DFT results

ordered InAl0.75Ga0.25Se3 [R3, #146] | PBE | formation energy from the elements -0.6 eV/atom
ordered Mg2Zr0.5Ti0.5O4 [C2/m, #12] | PBE | formation energy from the elements -2.8 eV/atom
Ge7Si5 [C2, #5] | PBEsol | formation energy from the elements 0.0 eV/atom
HfZrTi2N4 [C2/m] | PBEsol | formation energy from the elements -1.9 eV/atom